Computed values

CoSc7Cl12 (R-3), (31-42) surface, ending in Sc over CoSc5Cl12 by DFT (r2SCAN) -> scalar surface stress ½ Tr f (positive if tensile) 0.6 N/m
potassium hexahydroxyplumbate (K₂Pb(OH)₆) (R-3, rhombohedral), (0001) slab, 3 H termination above 3 O by DFT (r2SCAN) -> scalar surface stress ½ Tr f (positive if tensile) 0.2 N/m
CuGa4AlTe8 (P-42m), (001) surface, ending in half a plane of Cu over 2 Te by r²SCAN+rVV10 -> scalar surface stress ½ Tr f (positive if tensile) 0.1 N/m
Pd₂ZrGa(110) (Fm-3m, cubic), Pd₂ZrGa termination above Pd₂ZrGa by DFT (r2SCAN) -> scalar surface stress ½ Tr f (positive if tensile) 3.1 N/m
wurtzite mercuric selenide(10-10), HgSe termination above HgSe by r²SCAN+rVV10 -> scalar surface stress ½ Tr f (positive if tensile) 0.4 N/m
AgHg₂InS₄(001) (I-42m, tetragonal), half a plane of Hg termination above 2 S by r²SCAN+rVV10 -> scalar surface stress ½ Tr f (positive if tensile) 0.2 N/m
ZrRh₂Pt(100) (P4/mmm, tetragonal), half a plane of RhPt termination above ZrRh by DFT (r2SCAN) -> scalar surface stress ½ Tr f (positive if tensile) 1.5 N/m
Sr₅In₂Bi₆(120) (Pbam, orthorhombic), half a plane of Sr termination above SrBi by r²SCAN+rVV10 -> scalar surface stress ½ Tr f (positive if tensile) 0.3 N/m
Ta₃As(001) (C2/c, monoclinic), Ta termination above Ta and Ta by DFT (r2SCAN) -> scalar surface stress ½ Tr f (positive if tensile) 0.0 N/m
pentavanadium trisilicide (V₅Si₃) (P6₃/mcm, hexagonal), (0001) slab, half a plane of V termination above V₃Si₃ by DFT (r2SCAN) -> scalar surface stress ½ Tr f (positive if tensile) 2.6 N/m
KAgSe(110) (P4/nmm, tetragonal), half a plane of Ag termination above KSe by r²SCAN+rVV10 -> scalar surface stress ½ Tr f (positive if tensile) -0.2 N/m
lanthanum nickel borocarbide (LaNi₂B₂C) (I4/mmm, tetragonal), (112) slab, B termination above LaNi₂C by DFT (r2SCAN) -> scalar surface stress ½ Tr f (positive if tensile) 1.2 N/m